{"formula": "MoReS3Te", "sg": "Pmn2_1, no. 31", "case": "sheet, layer number N = 1", "xc": "rVV10", "cleaving energy [J/m^2]": 0.5}
{"formula": "14H-PbI2", "case": "sheet, 4-layer-thick film", "xc": "rVV10", "cleaving energy [J/m^2]": 0.3}
{"formula": "TaTe5", "sg": "Cmcm", "case": "sheet, 1 layer", "xc": "r2SCAN+D3(BJ)", "cleaving energy [J/m^2]": 0.3}
{"formula": "LiH2N", "sg": "C2/c, no. 15", "case": "sheet, 2-layer-thick film", "xc": "rVV10", "cleaving energy [J/m^2]": 0.2}
{"formula": "HfTiS2Se2", "sg": "C2/m, no. 12", "case": "sheet, 4-layer-thick film", "xc": "rVV10", "cleaving energy [J/m^2]": 0.4}
{"formula": "Zr3TiS8", "sg": "R-3m", "case": "sheet, 1 layer", "xc": "rVV10", "cleaving energy [J/m^2]": 0.3}
{"formula": "SbVS4", "sg": "C2/m, no. 12", "case": "sheet, layer number N = 1", "xc": "rVV10", "remark": "doubtful: the cell's symmetry or starting geometry may have kept it from a lower structure", "cleaving energy [J/m^2]": 0.4}
{"formula": "tetragonal BiOBr", "sg": "P4/nmm", "case": "sheet, 2 layers", "xc": "r2SCAN+D3(BJ)", "cleaving energy [J/m^2]": 0.3}